First-principles data

protonolysis reaction Ru(NH<sub>2</sub>)<sub>2</sub>Cl<sub>2</sub>(g) + NH<sub>3</sub>(g) → Ru(NH<sub>2</sub>)<sub>3</sub>Cl(g) + HCl(g) by ωB97X-D3(BJ) => reacting Ru-Cl bond length in reactant 1 2.22 Å, Ru–Cl Mayer bond order in the first reactant (reacting bond) 0.92, q(Ru) (Hirshfeld, reactant 1) 0.57 e, H–N bond length (reacting bond, second reactant) 1.01 Å, second-reactant Mayer bond order for the H–N bond that undergoes reaction 1.00